Relaxed structures from a DFT study of interstitial F near the interface of amorphous HfO2 on amorphous In3GaZn2O8

They can include metastable forms and reference structures, such as a clean host or a free molecule. Learned potentials proposed many of the starting structures, and made any amorphous part.

A periodic cell (FGa10Hf40In30O160Zn20, charge +1), relaxed in r2SCAN:
261
Lattice="11 0 0 0 11 0 0 0 26.6804" pbc="T T T"
O 4.332 5.663 0.231
In 1.706 9.293 0.249
F 6.832 7.509 0.255
O 4.935 0.028 0.54
Ga 0.814 4.095 0.74
O 3.419 8.227 0.666
O 10.489 5.469 0.894
In 9.618 1.854 0.984
Zn 5 1.89 1.09
O 0.33 7.834 1.141
O 7.022 5.146 1.466
O 7.501 9.683 1.457
In 9.758 9.403 1.816
O 1.944 5.066 1.939
O 0.774 10.252 1.906
O 0.522 2.686 1.962
In 3.682 6.467 2.01
In 4.619 9.562 1.983
In 8.846 5.269 2.347
O 8.887 7.459 2.32
Zn 7.228 0.398 2.352
In 1.757 1.036 2.351
O 3.512 2.198 2.431
Ga 0.729 6.458 2.389
O 9.258 0.397 2.502
Zn 5.949 4.058 2.53
Zn 7.08 8.04 2.509
O 6.271 2.167 2.663
O 9.077 3.183 2.782
O 5.214 7.699 2.848
O 3.085 10.488 3.106
O 2.137 7.344 3.218
Zn 2.998 3.854 3.312
O 4.594 5.034 3.451
O 5.779 10.624 3.522
O 10.593 5.761 3.67
Zn 4.395 0.986 3.825
In 1.57 9.204 3.803
Zn 7.737 2.448 4.021
In 10.946 3.518 4.017
O 10.389 9.156 3.974
O 0.678 1.332 4.278
O 7.898 5.608 4.295
In 9.936 0.158 4.561
In 9.275 7.365 4.566
O 7.233 8.135 4.623
In 5.668 6.534 4.715
O 1.863 3.9 4.84
O 7.974 0.679 4.955
In 6.609 9.928 5.357
O 3.527 1.342 5.471
O 7.024 3.091 5.726
O 9.755 3.632 5.686
O 3.792 6.876 5.729
O 1.844 9.194 5.849
Ga 8.06 4.652 5.901
In 1.563 1.261 6.24
In 2.583 5.226 6.28
O 6.291 5.525 6.396
O 4.737 9.671 6.368
O 10.698 0.078 6.525
O 9.811 7.935 6.498
Ga 3.356 8.425 6.618
Ga 4.24 0.388 6.898
Zn 5.473 3.555 6.918
In 7.618 1.41 7.002
Zn 0.25 9.165 6.961
O 7.475 10.319 7.204
O 5.556 1.532 7.425
O 3.802 4.196 7.545
O 8.78 5.303 7.498
O 0.971 5.558 7.481
In 10.551 3.989 7.699
O 2.707 0.314 7.879
O 0.86 2.302 7.936
Ga 9.114 7.059 7.925
O 9.078 2.313 8.104
Zn 6.36 6.047 8.213
O 2.905 8.062 8.37
In 10.335 0.579 8.573
O 7.515 7.567 8.747
O 6.321 4.056 8.812
O 0.488 9.74 8.844
Zn 1.441 6.728 8.996
In 7.016 9.678 9.111
O 10.385 7.032 9.268
Zn 5.402 1.295 9.441
Zn 2.118 1.974 9.38
In 2.619 9.826 9.514
In 4.311 4.448 9.603
O 4.945 10.367 9.597
O 7.277 1.168 9.687
O 9.054 10.029 9.729
In 8.01 3.353 9.762
O 10.041 4.242 9.813
O 5.278 6.407 9.84
O 3.981 2.43 9.9
O 2.637 5.646 10.234
Ga 10.499 8.794 10.258
O 10.437 1.208 10.522
O 2.296 0.468 10.735
O 1.306 7.999 10.716
Ga 9.792 5.915 10.777
In 7.003 7.068 11.029
In 3.742 7.232 11.032
In 8.534 0.559 11.245
O 1.65 2.974 11.2
O 7.997 5.26 11.161
O 6.627 9.095 11.173
O 9.158 7.664 11.334
In 10.601 3.041 11.601
O 3.511 9.165 11.613
Ga 5.128 10.127 11.573
O 8.483 2.685 11.765
Zn 0.761 0.388 11.86
In 3.557 1.926 11.944
O 4.057 4.085 12.075
In 2.027 4.808 12.113
O 10.801 9.699 12.077
O 5.429 0.894 12.221
O 10.862 5.252 12.178
O 5.354 6.79 12.526
In 1.347 8.359 12.789
Zn 8.057 4.219 12.895
O 8.065 10.697 13.037
In 9.13 8.801 13.106
O 10.808 1.518 13.154
Ga 4.979 5.125 13.243
O 2.549 6.592 13.223
O 2.599 0.993 13.566
O 5.202 9.862 13.67
O 6.398 4.122 13.777
O 10.706 7.525 13.885
O 1.223 3.935 13.957
O 7.709 7.68 14.036
Zn 5.859 8.053 13.976
Hf 6.364 0.427 14.203
Zn 3.38 10.37 14.335
O 9.205 4.605 14.403
Hf 10.982 5.609 14.371
Zn 9.776 0.725 14.674
Hf 1.178 2.041 14.685
O 2.235 8.781 14.69
O 4.316 5.301 14.987
O 5.203 1.942 15.072
Hf 3.142 6.989 15.335
O 8.079 0.439 15.39
O 0.482 10.957 15.372
Zn 8.281 6.716 15.546
O 10.429 2.429 15.669
Hf 5.822 3.908 15.746
O 4.896 7.987 15.668
O 1.492 5.921 15.838
O 2.472 2.392 16.211
O 5.857 10.773 16.166
O 9.998 5.969 16.251
O 3.118 10.732 16.29
O 7.487 2.813 16.362
Hf 9.254 3.876 16.414
O 6.947 5.462 16.374
Hf 1.362 9.749 16.647
Hf 4.348 1.218 16.826
O 7.652 7.961 17.027
Hf 5.826 8.95 17.188
Hf 7.797 0.93 17.308
O 4.676 3.424 17.336
O 2.525 7.839 17.298
O 10.81 8.303 17.353
O 0.136 4.119 17.583
Hf 0.637 6.43 17.637
O 9.496 10.695 17.644
Hf 2.019 3.321 17.893
O 8.623 4.654 18.206
O 5.95 1.283 18.295
O 9.24 2.083 18.252
Hf 7.071 6.029 18.339
Hf 9.05 8.822 18.311
O 5.315 7.395 18.407
O 4.513 9.91 18.528
O 7.244 10.043 18.52
O 1.3 10.673 18.466
O 3.369 1.893 18.658
O 2.193 5.189 18.689
O 0.896 2.14 19.109
Hf 10.49 0.571 19.22
Hf 3.58 8.156 19.29
Hf 5.251 3.001 19.405
Hf 10.053 3.68 19.415
O 5.99 4.831 19.376
O 10.679 5.878 19.488
O 8.344 7.202 19.477
O 1.47 7.725 19.716
O 10.022 9.491 19.98
Hf 5.938 10.72 20.041
Hf 2.515 0.672 20.061
O 6.836 2.412 20.48
Hf 1.542 5.777 20.587
O 3.633 6.6 20.59
O 4.528 1.042 20.709
O 9.829 1.951 20.71
O 8.721 4.509 20.718
O 2.739 9.7 20.7
O 5.14 9.073 20.936
O 0.653 0.188 20.994
O 0.497 3.999 21.019
O 4.279 3.68 21.09
Hf 9.308 6.354 21.104
Hf 0.712 9.087 21.154
O 7.359 10.679 21.421
O 2.309 1.93 21.695
O 0.117 6.985 21.867
Hf 7.511 3.456 21.957
Hf 0.336 2.154 22.066
Hf 4.446 5.494 22.109
O 8.052 7.62 22.098
O 6.457 5.194 22.377
O 2.304 5.619 22.467
Hf 3.922 9.15 22.55
Hf 4.154 2.17 22.613
Hf 8.202 9.524 22.697
O 1.97 8.589 22.797
O 10.215 9.413 22.787
O 4.162 0.062 23.102
O 8.926 5.364 23.057
O 6.193 2.347 23.229
O 4.725 7.323 23.232
O 8.89 2.595 23.285
O 4.093 4.094 23.569
O 0.624 0.664 23.712
Hf 1.373 6.854 23.704
O 0.433 3.225 23.818
Hf 7.355 6.556 23.795
O 7.31 8.609 24.336
O 8.632 10.896 24.321
Hf 9.726 4.192 24.535
O 3.271 1.936 24.573
Hf 7.503 1.746 24.674
Hf 10.56 10.246 24.666
O 0.022 5.868 24.84
O 3.857 9.178 24.809
O 6.164 0.177 24.953
O 5.852 5.862 24.993
O 2.781 6.249 24.994
Hf 4.131 0.129 25.217
O 0.617 8.458 25.197
Hf 1.174 1.864 25.29
Hf 4.407 7.279 25.444
O 8.015 3.539 25.468
Hf 3.841 4.176 25.537
O 8.548 6.222 25.467
Hf 7.431 9.976 26.07
O 10.792 0.578 26.198
O 10.586 3.144 26.22
Hf 10.182 7.086 26.217
O 2.32 0.211 26.252
O 5.322 3.076 26.303
O 2.147 3.474 26.302
Zn 6.719 4.699 26.345
O 9.361 9.093 26.253
O 5.835 8.541 26.58
O 7.935 0.977 26.656

A periodic cell (FGa10Hf40In30O160Zn20, charge +1), relaxed in r2SCAN:
261
Lattice="11 0 0 0 11 0 0 0 26.6804" pbc="T T T"
O 5.256 3.492 0.054
In 1.769 9.234 0.175
O 4.389 5.938 0.34
O 4.646 0.157 0.658
Ga 0.828 4.092 0.708
O 3.591 8.36 0.839
O 10.45 5.431 0.884
In 9.665 1.821 1.004
Zn 4.923 1.945 1.083
O 0.397 7.765 1.061
O 6.902 9.67 1.287
O 7.092 5.439 1.459
Zn 6.963 7.519 1.821
In 9.81 9.366 1.782
O 0.573 2.631 1.902
O 1.951 5.079 1.911
O 0.812 10.169 1.881
In 1.893 0.967 2.038
Zn 7.176 0.451 2.085
Zn 5.816 4.15 2.09
In 4.814 9.617 2.111
In 3.682 6.581 2.151
O 8.829 7.536 2.283
O 9.166 0.273 2.435
O 6.416 2.293 2.441
In 8.892 5.206 2.403
Ga 0.728 6.441 2.381
O 3.523 2.22 2.506
O 9.131 3.129 2.816
O 5.348 7.694 2.925
O 3.122 10.496 3.124
Zn 3.029 3.894 3.299
O 2.082 7.34 3.29
O 4.651 5.035 3.381
O 5.822 10.823 3.597
O 10.569 5.781 3.656
In 1.582 9.252 3.786
Zn 4.284 0.985 3.892
Zn 7.617 2.4 3.949
In 0.003 3.444 4.003
O 10.401 9.161 3.967
O 0.679 1.317 4.253
O 7.913 5.606 4.309
In 9.94 0.166 4.505
In 9.208 7.433 4.53
In 5.775 6.52 4.699
O 1.878 3.97 4.813
O 8.021 0.711 4.973
O 7.245 8.063 5.007
In 6.636 9.948 5.333
O 3.513 1.419 5.555
O 7.065 3.081 5.719
O 9.824 3.649 5.697
O 3.849 6.895 5.716
O 1.886 9.271 5.845
Ga 8.14 4.621 5.877
In 1.541 1.189 6.224
In 2.626 5.261 6.248
O 6.273 5.426 6.408
O 4.751 9.726 6.373
O 10.675 0.059 6.521
O 9.906 7.88 6.476
Ga 3.393 8.453 6.588
Ga 4.258 0.427 6.929
Zn 5.514 3.569 6.88
Zn 0.272 9.162 6.934
In 7.666 1.416 6.988
O 7.466 10.356 7.22
O 5.584 1.589 7.437
O 3.844 4.2 7.523
O 8.782 5.291 7.502
O 1.045 5.523 7.52
In 10.589 3.979 7.704
O 2.729 0.324 7.92
O 0.868 2.27 7.933
Ga 9.146 7.055 7.889
O 9.103 2.317 8.123
Zn 6.418 6.033 8.199
O 2.92 8.061 8.344
In 10.358 0.575 8.573
O 7.551 7.557 8.739
O 6.34 4.053 8.826
O 0.506 9.733 8.841
Zn 1.463 6.734 8.999
In 7.035 9.67 9.101
O 10.405 7.022 9.255
Zn 2.151 1.937 9.351
Zn 5.438 1.311 9.45
In 2.639 9.811 9.502
In 4.336 4.447 9.589
O 4.975 10.381 9.597
O 7.302 1.185 9.711
O 9.069 10.032 9.735
In 8.033 3.356 9.764
O 10.068 4.241 9.813
O 5.31 6.406 9.823
O 3.997 2.429 9.896
O 2.663 5.64 10.236
Ga 10.512 8.793 10.242
O 10.469 1.194 10.538
O 2.314 0.452 10.736
O 1.313 7.976 10.703
Ga 9.819 5.914 10.772
In 7.028 7.062 11.023
In 3.78 7.216 11.027
O 1.667 2.956 11.202
O 8.026 5.259 11.169
O 6.644 9.089 11.169
In 8.557 0.558 11.255
O 9.186 7.667 11.324
In 10.619 3.043 11.6
O 3.527 9.15 11.587
Ga 5.143 10.124 11.565
O 8.509 2.686 11.77
Zn 0.797 0.395 11.882
In 3.57 1.925 11.939
O 4.07 4.074 12.08
In 2.043 4.794 12.115
O 10.841 9.694 12.076
O 5.437 0.893 12.221
O 10.884 5.247 12.177
O 5.373 6.771 12.518
In 1.358 8.33 12.782
Zn 8.062 4.213 12.901
In 9.155 8.79 13.104
O 8.099 10.694 13.051
O 10.793 1.499 13.158
Ga 4.996 5.111 13.25
O 2.558 6.573 13.222
O 2.573 0.962 13.534
O 5.208 9.857 13.652
O 6.404 4.095 13.785
O 10.715 7.504 13.884
O 1.219 3.901 13.955
O 7.722 7.66 14.009
Zn 5.874 8.047 13.961
Hf 6.354 0.429 14.212
Zn 3.382 10.351 14.328
O 9.218 4.582 14.403
Hf 10.994 5.588 14.386
Zn 9.752 0.694 14.659
Hf 1.183 2.006 14.697
O 2.238 8.767 14.673
O 4.321 5.289 14.987
O 5.183 1.933 15.073
Hf 3.137 6.977 15.334
O 8.061 0.428 15.399
O 0.467 10.941 15.36
Zn 8.292 6.708 15.534
O 10.401 2.405 15.642
O 4.895 7.976 15.637
Hf 5.807 3.892 15.759
O 1.495 5.897 15.848
O 2.453 2.373 16.22
O 5.832 10.765 16.151
O 9.997 5.953 16.255
O 3.097 10.735 16.266
O 7.471 2.798 16.366
Hf 9.238 3.872 16.426
O 6.97 5.434 16.358
Hf 1.355 9.736 16.651
Hf 4.332 1.205 16.84
O 7.641 7.948 16.996
Hf 5.81 8.934 17.165
Hf 7.786 0.924 17.319
O 4.643 3.407 17.336
O 2.518 7.827 17.273
O 10.809 8.296 17.347
O 0.143 4.092 17.565
O 9.483 10.695 17.633
Hf 0.662 6.431 17.67
Hf 2.027 3.323 17.907
O 9.246 2.085 18.225
O 8.625 4.64 18.21
O 5.928 1.271 18.309
Hf 7.068 6.021 18.321
Hf 9.036 8.812 18.284
O 5.308 7.358 18.375
O 1.272 10.674 18.447
O 4.492 9.88 18.477
O 7.224 10.029 18.48
O 3.364 1.88 18.677
O 2.196 5.18 18.719
O 0.898 2.139 19.117
Hf 10.481 0.562 19.213
O 5.984 4.803 19.327
Hf 3.597 8.104 19.303
Hf 10.069 3.668 19.424
O 8.363 7.182 19.429
Hf 5.22 3.001 19.453
O 10.683 5.843 19.482
O 1.47 7.684 19.676
O 9.969 9.49 19.97
Hf 5.897 10.704 19.994
Hf 2.494 0.677 20.084
O 6.821 2.421 20.475
O 2.715 9.686 20.636
O 9.825 1.937 20.691
O 8.722 4.488 20.712
Hf 1.529 5.772 20.654
O 3.618 6.58 20.675
O 4.503 0.996 20.752
O 5.095 9.007 20.827
O 0.635 0.172 20.983
O 0.502 3.982 21.029
Hf 9.299 6.338 21.097
Hf 0.689 9.065 21.125
O 4.286 3.673 21.177
O 7.314 10.656 21.35
O 2.303 1.883 21.744
O 0.094 6.987 21.842
Hf 7.486 3.468 21.963
O 7.976 7.581 22
Hf 0.309 2.134 22.088
Hf 4.38 5.46 22.264
O 6.407 5.199 22.356
Hf 3.895 9.115 22.439
O 2.252 5.627 22.56
Hf 8.233 9.479 22.565
Hf 4.158 2.087 22.713
O 1.933 8.571 22.706
O 10.211 9.452 22.737
O 8.888 5.383 23.049
O 6.218 2.346 23.221
O 8.926 2.641 23.249
O 4.297 10.889 23.179
O 4.662 7.437 23.278
O 0.51 0.669 23.737
O 4.055 4.006 23.695
O 0.452 3.248 23.8
Hf 7.303 6.549 23.767
Hf 1.424 6.936 23.825
O 7.515 8.547 24.245
O 8.495 10.88 24.262
O 3.165 1.703 24.508
Hf 9.744 4.204 24.519
Hf 7.549 1.769 24.701
Hf 10.417 10.247 24.683
O 0.005 5.884 24.842
O 5.722 5.841 24.915
O 2.835 6.331 25.089
O 0.377 8.443 25.149
O 2.992 9.145 25.078
O 6.021 0.623 25.238
Hf 1.192 1.878 25.268
Hf 4.035 10.942 25.324
O 5.364 9.332 25.37
O 8.012 3.558 25.479
O 8.478 6.159 25.468
Hf 3.865 4.48 25.648
Hf 4.471 7.538 25.617
Hf 7.199 9.879 25.928
O 10.802 0.525 26.208
O 10.593 3.12 26.192
O 2.18 3.553 26.226
Hf 10.099 7.084 26.222
Zn 6.87 4.939 26.285
O 9.206 9.07 26.366
O 2.273 0.43 26.556
F 6.486 7.649 26.588
O 8.007 0.947 26.668

A periodic cell (FGa10Hf40In30O160Zn20, charge +1), relaxed in r2SCAN:
261
Lattice="11 0 0 0 11 0 0 0 26.6804" pbc="T T T"
O 7.967 0.953 0.034
In 1.783 9.208 0.178
O 4.39 5.824 0.347
O 4.696 0.195 0.669
Ga 0.839 4.067 0.716
O 3.604 8.308 0.846
O 10.466 5.414 0.881
In 9.674 1.795 0.995
Zn 4.947 2.029 1.065
O 0.408 7.746 1.066
O 6.904 9.622 1.288
O 7.065 5.375 1.494
Zn 6.971 7.509 1.838
In 9.842 9.348 1.786
O 0.581 2.607 1.909
O 1.953 5.044 1.942
O 0.847 10.143 1.894
In 1.917 0.949 2.033
Zn 7.191 0.426 2.057
In 3.709 6.531 2.145
In 4.826 9.602 2.093
O 8.841 7.514 2.287
O 9.184 0.25 2.446
Zn 5.95 4.145 2.424
In 8.911 5.201 2.38
Ga 0.75 6.431 2.388
O 3.539 2.228 2.48
O 6.384 2.278 2.507
O 9.133 3.117 2.803
O 5.351 7.669 2.94
O 3.154 10.488 3.131
Zn 3.007 3.864 3.327
O 2.117 7.312 3.296
O 4.621 5.027 3.482
O 5.861 10.794 3.589
O 10.584 5.761 3.656
Zn 4.349 0.997 3.849
In 1.636 9.225 3.817
Zn 7.687 2.335 3.959
In 10.996 3.434 3.992
O 10.445 9.132 3.969
O 0.697 1.314 4.246
O 7.909 5.586 4.283
In 9.986 0.132 4.515
In 9.226 7.412 4.527
In 5.77 6.545 4.743
O 1.873 3.897 4.869
O 8.069 0.678 4.992
O 7.269 8.05 5.025
In 6.661 9.939 5.339
O 3.558 1.43 5.509
O 7.075 3.049 5.703
O 9.822 3.642 5.692
O 3.875 6.868 5.802
Ga 8.13 4.605 5.855
O 1.918 9.161 5.887
In 1.573 1.317 6.201
In 2.636 5.229 6.271
O 6.286 5.39 6.396
O 4.769 9.712 6.385
O 10.743 0.077 6.529
O 9.916 7.904 6.464
Ga 3.436 8.427 6.662
Ga 4.271 0.428 6.889
Zn 5.515 3.538 6.865
Zn 0.291 9.174 6.937
In 7.68 1.407 6.997
O 7.483 10.348 7.228
O 5.598 1.565 7.436
O 3.845 4.151 7.533
O 8.773 5.316 7.473
O 1.036 5.544 7.508
In 10.568 4.003 7.703
O 2.729 0.372 7.862
O 0.879 2.323 7.932
Ga 9.138 7.086 7.868
O 9.116 2.308 8.13
Zn 6.517 5.981 8.185
O 3.021 8.072 8.475
In 10.393 0.582 8.576
O 7.557 7.574 8.725
O 6.372 4.004 8.811
O 0.542 9.723 8.857
Zn 1.395 6.694 9.027
In 7.053 9.679 9.114
O 10.377 7.027 9.244
Zn 5.447 1.303 9.449
Zn 2.132 2.039 9.377
In 2.649 9.939 9.457
In 4.381 4.422 9.591
O 4.942 10.385 9.595
O 7.31 1.147 9.725
O 9.099 10.035 9.737
In 8.05 3.33 9.784
O 10.06 4.25 9.813
O 5.384 6.354 9.767
O 4.009 2.421 9.905
O 2.703 5.641 10.191
Ga 10.522 8.785 10.258
O 10.488 1.219 10.539
In 3.8 7.359 10.628
O 2.297 0.513 10.733
O 1.256 7.869 10.733
Ga 9.804 5.923 10.775
In 7.013 7.058 11.076
O 6.591 9.076 11.138
O 1.668 3.006 11.184
O 8.015 5.259 11.172
In 8.592 0.556 11.267
O 9.17 7.675 11.324
In 10.631 3.066 11.639
O 3.471 9.143 11.551
Ga 5.104 10.123 11.572
O 8.519 2.684 11.786
Zn 0.801 0.397 11.899
In 3.566 1.949 11.953
O 4.062 4.082 12.073
In 2.056 4.848 12.077
O 10.859 9.689 12.068
O 5.421 0.894 12.216
O 10.883 5.259 12.166
O 5.244 6.812 12.448
In 1.372 8.314 12.783
Zn 8.094 4.232 12.915
O 8.074 10.663 13.032
In 9.147 8.783 13.114
O 10.773 1.482 13.163
Ga 4.992 5.15 13.212
O 2.258 6.465 13.435
O 2.553 0.953 13.52
O 5.177 9.852 13.627
O 6.41 4.145 13.751
O 1.201 3.864 13.921
O 10.683 7.547 13.924
O 7.671 7.612 13.937
Zn 5.817 8.027 13.927
Hf 6.343 0.418 14.197
Zn 3.37 10.352 14.342
O 9.273 4.608 14.389
Hf 0.08 5.628 14.385
Zn 9.752 0.682 14.689
Hf 1.177 2.007 14.698
O 2.247 8.762 14.682
O 5.191 1.943 15.043
O 4.33 5.305 14.962
O 8.048 0.415 15.387
Hf 3.111 6.952 15.368
O 0.462 10.932 15.359
Zn 8.303 6.712 15.486
O 4.878 7.974 15.624
O 10.393 2.396 15.651
Hf 5.82 3.902 15.725
O 1.518 5.822 15.943
O 5.804 10.763 16.127
O 2.452 2.396 16.211
O 7.487 2.803 16.337
O 6.993 5.433 16.333
O 10.014 5.972 16.251
O 3.082 10.759 16.27
Hf 9.249 3.897 16.405
Hf 1.35 9.735 16.652
Hf 4.332 1.229 16.821
O 7.64 7.95 16.965
Hf 5.8 8.931 17.144
Hf 7.782 0.933 17.308
O 4.673 3.406 17.31
O 2.508 7.833 17.285
O 10.805 8.304 17.349
O 0.112 4.078 17.579
O 9.479 10.698 17.621
Hf 0.641 6.438 17.699
Hf 1.999 3.327 17.906
O 8.617 4.638 18.201
O 5.925 1.27 18.295
O 9.22 2.072 18.253
Hf 7.067 6.026 18.298
Hf 9.024 8.816 18.271
O 5.303 7.353 18.356
O 1.264 10.675 18.445
O 4.487 9.869 18.468
O 7.216 10.028 18.46
O 3.36 1.895 18.667
O 2.179 5.164 18.742
O 0.886 2.131 19.119
Hf 10.466 0.554 19.22
O 5.987 4.808 19.311
Hf 3.589 8.099 19.293
Hf 5.222 3.006 19.436
Hf 10.047 3.658 19.433
O 8.351 7.185 19.421
O 10.663 5.832 19.491
O 1.452 7.672 19.673
O 9.963 9.492 19.957
Hf 5.889 10.69 19.982
Hf 2.488 0.67 20.066
O 6.809 2.417 20.48
O 2.704 9.674 20.623
O 4.494 0.976 20.743
O 9.816 1.929 20.709
O 8.7 4.485 20.712
Hf 1.51 5.764 20.665
O 3.609 6.578 20.667
O 5.088 8.994 20.817
O 0.633 0.164 20.981
O 0.488 3.973 21.037
Hf 9.278 6.336 21.101
Hf 0.676 9.057 21.122
O 4.283 3.665 21.152
O 7.305 10.637 21.342
O 2.302 1.873 21.732
O 0.074 6.985 21.839
Hf 7.481 3.454 21.975
O 7.967 7.578 22.018
Hf 0.313 2.122 22.089
Hf 4.379 5.452 22.24
O 6.404 5.189 22.359
Hf 3.886 9.098 22.43
O 2.249 5.634 22.56
Hf 8.211 9.48 22.585
Hf 4.153 2.069 22.7
O 1.921 8.569 22.703
O 10.189 9.449 22.735
O 8.882 5.365 23.055
O 6.203 2.346 23.237
O 4.297 10.862 23.186
O 8.901 2.63 23.28
O 4.65 7.428 23.282
O 4.019 3.993 23.644
O 0.514 0.649 23.737
O 0.449 3.226 23.806
Hf 7.301 6.529 23.786
Hf 1.432 6.936 23.838
O 7.492 8.537 24.263
O 8.492 10.881 24.287
O 3.168 1.688 24.501
Hf 9.744 4.192 24.531
Hf 7.52 1.784 24.739
Hf 10.414 10.237 24.685
O 0.007 5.873 24.839
O 5.715 5.815 24.908
O 2.829 6.314 25.102
O 2.99 9.124 25.084
O 6.035 0.552 25.201
O 0.372 8.432 25.151
Hf 1.196 1.854 25.269
Hf 4.043 10.921 25.335
O 5.349 9.292 25.445
O 8.039 3.558 25.521
O 8.478 6.153 25.481
Hf 3.864 4.412 25.604
Hf 4.476 7.486 25.627
Hf 7.196 9.864 25.931
O 10.811 0.504 26.213
O 10.608 3.099 26.198
O 2.188 3.516 26.243
Hf 10.1 7.069 26.22
Zn 6.789 4.857 26.326
O 5.317 3.329 26.442
O 9.21 9.058 26.379
O 2.297 0.411 26.564
F 6.458 7.563 26.621
